Task: estimate the r2SCAN+U result for monoclinic ZnW2O6 (Cc) (remark: without LO-TO splitting).
Answer: highest optical phonon frequency at Γ 878 cm-1